Calculated properties

According to r2SCAN+rVV10, an O atom occupying a Se lattice site in ordered GeSe<sub>0.75</sub>S<sub>0.25</sub> (P-1) (ordered alloy, Wyckoff position 2i, coordinated by 3 Ge at an average distance of 2.56 Å) has a distance from the O atom to its nearest neighbour, Ge (charge 0) of 2.00 Å and a displacement of the O atom from the lattice site (charge 0) of 0.59 Å.